WC predicts that CdZn3Se2Te2 (space group R3m) (+2.25% uniaxial strain along [11-20]) has an average volume per atom of 27.3 Å^3/atom. PET-OMat-S (machine-learned potential) gives Y5ScSe3S3 (space group Cm) a vt (polycrystal) of 3.023 km s⁻¹ and a Debye temperature from elastic wave velocities of 355.9 K. optB88-vdW gives L12 Pt3Ni (remark: doubtful) a magnetic moment of 0.31 μB/atom. GGA-PBEsol predicts that La4NiIr3 (space group Pm) has a compression modulus of 46 GPa.